Calculated properties

r²SCAN+rVV10 gives a Cd atom occupying a Pb lattice site (Cd_{Pb}) in B1 lead selenide a Bader charge of the Cd atom (defect charge 0) of 0.89 e.